First-principles data

Crystal  Symmetry  Case  Method  Mean transverse strain [%]
La₃In₂Ga  P3̄m1, no. 164  -0.75% uniaxial strain along [11-20]  DFT (r2SCAN)  0.240